Simulation summary

When Fe on Ga's site in beta-Ga2O3 (space group C2/m) (charge -1, spin 2, on the Ga site with 6 O at a mean 2.00 Å, about Cs symmetry) is calculated with r2SCAN on HSE06 geometries, the net spin on all the Fe atoms is 3.71 electrons, the net spin on all the Ga atoms is -0.01 electrons and the net spin on all the O atoms is 0.31 electrons.